Simulation summary

triclinic NiPt2Sn8 (P-1) / r²SCAN / field gradient Vzz (Pt): 10.2 ×10²¹ V/m² / field gradient's asymmetry (Pt): 0.19
tetragonal Al5HfMn (P4/mmm) / r²SCAN / Neel temperature: 706 K / mean field temperature: 1000 K / Curie Weiss temperature: 103 K / magnon bandwidth: 305 meV / fastest magnon speed: 110 km/s
orthorhombic Ba2N8Si5 (Pmn21), Tb incorporated on the Ba sublattice (Tb(Ba)), Wyck. 2a, frac. coords. 0 0.14 0.37 / r²SCAN with HSE06 band edges (remark: further charges may be stable; 4f levels left out) / transition level above valence band (+1/0): 3.83 eV / transition level below conduction band (+1/0): 0.30 eV / transition level above valence band (0/-1): 3.85 eV / transition level below conduction band (0/-1): 0.28 eV
trigonal Al2CrV6 (P-3m1) / r²SCAN + SOC / orbital moments (spins along [0.50 1 0.10], Cr): -0.007 μB / orbital moments (spins along a, Cr): -0.010 μB